Computed values

gamma2-Mn5Al8 in R3m, No. 160
functional: r²SCAN
density: 4.33 g/cm³
energy above competing phases: 107 meV/atom
cohesive energy: 3.63 eV/atom
states at Fermi level: 0.41 per eV per atom

BaAg2SnS4 in I222, No. 23
functional: r²SCAN
density: 4.90 g/cm³
energy above competing phases: -44 meV/atom
cohesive energy: 3.79 eV/atom
lab value: density 5.003 g/cm³ (orthorhombic, single crystal, X-ray density)

pyrite-type PtSb2
functional: r²SCAN
density: 10.59 g/cm³
energy above competing phases: -183 meV/atom
cohesive energy: 4.12 eV/atom
states at Fermi level: 0.04 per eV per atom
lab value: density 10.964 g/cm³ (300 K)

BaCr2O4 in Pmmn
functional: r²SCAN
density: 5.40 g/cm³
energy above competing phases: -61 meV/atom
cohesive energy: 5.53 eV/atom
lab value: BaCr2O4 (orthorhombic): density 4.9 g/cm³

Hf2Se in Pnnm
functional: r2SCAN+rVV10
density: 12.51 g/cm³
energy above competing phases: 70 meV/atom
cohesive energy: 6.24 eV/atom
states at Fermi level: 0.47 per eV per atom

CdAlSbSe in I212121, No. 24
functional: r²SCAN
density: 4.87 g/cm³
energy above competing phases: 41 meV/atom
cohesive energy: 2.94 eV/atom

CoAs2O6 in P-31m, No. 162
functional: r²SCAN
density: 5.70 g/cm³
energy above competing phases: -38 meV/atom
cohesive energy: 4.37 eV/atom

NaMgAu in Pnma
functional: r²SCAN
density: 6.07 g/cm³
energy above competing phases: 23 meV/atom
cohesive energy: 2.45 eV/atom
states at Fermi level: 0.34 per eV per atom

LiScO2 in I41/amd, No. 141
functional: r²SCAN
density: 3.44 g/cm³
energy above competing phases: -68 meV/atom
cohesive energy: 6.06 eV/atom

Hg2Cd2ZnTe5 in I-4m2, No. 119
functional: r2SCAN+rVV10
density: 6.61 g/cm³
energy above competing phases: 11 meV/atom
cohesive energy: 2.18 eV/atom

CdSn3Ta2O9 in Cm
functional: r²SCAN
density: 7.01 g/cm³
energy above competing phases: 101 meV/atom
cohesive energy: 5.56 eV/atom

Mn7C3 in Pnma, No. 62
functional: r²SCAN
density: 6.83 g/cm³
energy above competing phases: 86 meV/atom
cohesive energy: 4.54 eV/atom
states at Fermi level: 0.51 per eV per atom
lab value: density 7.356 g/cm³ (X-ray)